First-principles data

According to r²SCAN+D3(BJ), a sheet of F2 O6 P2 Zr1 in P-3m1 (3-layer-thick film) has an energy of cleavage of 0.28 J/m². At the rVV10 level, a sheet of magnesium gold fluoride MgAu2F8 in C2/m (2-layer-thick film) shows an energy of cleavage of 0.37 J/m².